Simulation summary

Within vdW-DF-C09, Mn3Fe3Sn2 (space group P-6m2) is found to have a density of states within about 0.2 eV of the Fermi level of 0.789 states/eV per atom, a spin polarisation near the Fermi level of 28.76 % and a largest spin moment on one atom of 1.940 μB.